ZnSnN2 (Pm); r²SCAN+rVV10 (remark: doubtful: it includes the strain energy of another functional's geometry); energy relative to the ordered Pna21 structure 57.38 meV/atom